When As2OYb4 (space group I4/mmm) is calculated with r2SCAN (remark: 4f levels left out), the hole mass (harmonic mean over directions) is 0.425 m_e and the median energy of the optical transitions is 4.532 eV.